DFT results

Calculations on NaTbSe4 (space group P4/nbm, #125) with the study of doping limits (r2SCAN, against HSE06's band edges) yield an n-type doping limit below the conduction band minimum of 0.81 eV.